Calculated properties

V$_{5}$B$_{2}$Si [I4/mcm], +2% uniaxial deformation along [001], cell otherwise fixed by r2SCAN (remark: doubtful) → energy relative to the unstrained structure 5.711 meV/atom
Ge$_{2}$Si [I-4m2], ε$_{biax}$ = -2% in the (110) plane by GFN1-xTB (tight binding) → energy relative to the unstrained structure 6.903 meV/atom, ⟨σ$_{∥}$⟩ (tension positive) -2.397 GPa
NbLaPb$_{2}$O$_{6}$ [Pmm2], -3% uniaxial strain parallel to [001] by PBEsol → energy relative to the unstrained structure 1.837 meV/atom, uniaxial stress σ (positive in tension) -0.943 GPa
Mg2GeSiN4 [Pc], +2.25% uniaxial strain along [100] by LDA → energy relative to the unstrained structure 4.566 meV/atom, uniaxial stress σ (positive in tension) 6.140 GPa
SnZrHfGeO$_{8}$ [Pm], -1.5% uniaxial strain parallel to [001] by PET-OMat-S (machine-learned potential) → energy relative to the unstrained structure 1.253 meV/atom, uniaxial stress σ (positive in tension) -2.085 GPa
TcOsO$_{6}$ [P4/mmm], +1.5% uniaxial deformation along [001], cell otherwise fixed by PET-OMAD-S (machine-learned potential) → energy relative to the unstrained structure 4.916 meV/atom, uniaxial stress σ (positive in tension) 7.950 GPa
NiCoBr$_{4}$, two-dimensional crystal, ε$_{biax}$ = +1.5% in plane by PET-OMat-S (machine-learned potential) → energy relative to the unstrained structure 3.060 meV/atom, average in-plane stress (tensile positive) 0.793 N/m
NbZrHf$_{2}$O$_{8}$ [Pmm2], +2% biaxial strain parallel to (001), zero out-of-plane strain by PBE → energy relative to the unstrained structure 15.22 meV/atom, ⟨σ$_{∥}$⟩ (tension positive) 10.83 GPa
β-gallium(III) oxide, +4.5% uniaxial deformation along [100], cell otherwise fixed by GFN1-xTB (tight binding) → energy relative to the unstrained structure 10.27 meV/atom, uniaxial stress σ (positive in tension) 5.896 GPa
VHf$_{3}$CN$_{3}$ [Amm2], shear strain of +4.5% between the [010] and [001] directions by LAK (remark: doubtful) → energy relative to the unstrained structure 12.17 meV/atom, shear component of the stress tensor 7.475 GPa
Ti$_{3}$HfO$_{8}$ [C222], ε$_{biax}$ = -1.5% in the (100) plane by PBEsol → energy relative to the unstrained structure 3.780 meV/atom, ⟨σ$_{∥}$⟩ (tension positive) -3.130 GPa
PdPtSi [F-43m], ε$_{biax}$ = -1.5% in the (001) plane by BLYP (remark: doubtful) → energy relative to the unstrained structure 0.028 meV/atom
Pd$_{2}$Pt$_{2}$GeSi$_{3}$ [Pm], +1% biaxial strain parallel to (001), zero out-of-plane strain by PET-OMAD-S (machine-learned potential) → energy relative to the unstrained structure 3.305 meV/atom, ⟨σ$_{∥}$⟩ (tension positive) 3.396 GPa
PdPt$_{3}$Si$_{4}$ [Pm], ε$_{biax}$ = +0.75% in the (010) plane by PET-OMAD-S (machine-learned potential) → energy relative to the unstrained structure 0.887 meV/atom, ⟨σ$_{∥}$⟩ (tension positive) 1.312 GPa
Ga$_{2}$In$_{5}$PAs$_{6}$ [R3m], ε$_{biax}$ = +0.75% in the (0001) plane by SevenNet-0 (machine-learned potential) → energy relative to the unstrained structure 0.876 meV/atom, ⟨σ$_{∥}$⟩ (tension positive) 0.663 GPa
lithium oxide (Li$_{2}$O) [Fm-3m], ε$_{biax}$ = -1.6% in the (111) plane by MACE-MPA-0+D3(BJ) (machine-learned potential) → energy relative to the unstrained structure 2.400 meV/atom, ⟨σ$_{∥}$⟩ (tension positive) -3.127 GPa
BaSrTi2O6 [Fm-3m], -1.5% uniaxial strain along [111] by rigid-ion Morse (force field) → energy relative to the unstrained structure 2.725 meV/atom, uniaxial stress σ (positive in tension) -4.684 GPa
layered α-lithium aluminum oxide, ε$_{biax}$ = +0.5% in the (0001) plane by rigid-ion Morse (force field) → energy relative to the unstrained structure 0.641 meV/atom, ⟨σ$_{∥}$⟩ (tension positive) 2.563 GPa
AlInAsSb [R3m], -1% uniaxial strain parallel to [0001] by PBE → energy relative to the unstrained structure 0.776 meV/atom, uniaxial stress σ (positive in tension) -0.836 GPa
FePt2Cu [Pmmm], +1% uniaxial strain along [010] by CHGNet 0.3.0 (machine-learned potential) → energy relative to the unstrained structure 0.174 meV/atom, uniaxial stress σ (positive in tension) 0.393 GPa
InAl$_{3}$P$_{4}$ [P-43m], +0.5% uniaxial strain parallel to [001] by PET-OMAD-S (machine-learned potential) → energy relative to the unstrained structure 0.126 meV/atom, uniaxial stress σ (positive in tension) 0.358 GPa
ReMnS$_{4}$ [P-1], -1.5% uniaxial strain parallel to [001] by PBE+D3(BJ) → energy relative to the unstrained structure 2.748 meV/atom, uniaxial stress σ (positive in tension) -3.319 GPa
silica (SiO$_{2}$) [I-4m2], ε$_{biax}$ = -0.75% in the (100) plane by PET-OMat-S+D3(BJ) (machine-learned potential) → energy relative to the unstrained structure 0.920 meV/atom, ⟨σ$_{∥}$⟩ (tension positive) -0.909 GPa
trigonal selenium, -3.6% biaxial strain parallel to (0001), zero out-of-plane strain by MACE-MPA-0+D3(BJ) (machine-learned potential) (remark: doubtful: it relaxed to a cell whose proportions differ from the given one's by over 8%) → energy relative to the unstrained structure 9.185 meV/atom, ⟨σ$_{∥}$⟩ (tension positive) -1.498 GPa